Computed values

Task: estimate the PBE result for a (11$\bar{2}$0)-oriented surface of HfTaNb$_2$N$_4$ (hafnium tantalum niobium nitride) (P3m1, #156) (slab thickness = 7.5 Å).
Answer: density of states within about 0.2 eV of the Fermi level 0.613 states/eV per atom

Q: What does WC give for Hf$_2$N$_2$O(101) (I4/mmm, #139) (slab thickness = 11.2 Å)?
A: The electron affinity is 2.95 eV.